Calculated properties

With DFT (LDA), we obtain for a (100)-oriented surface of intermetallic MnCoNi₂ (space group I4/mmm) (6.9 Å thick film) a magnetic moment of 1.3 μB per atom.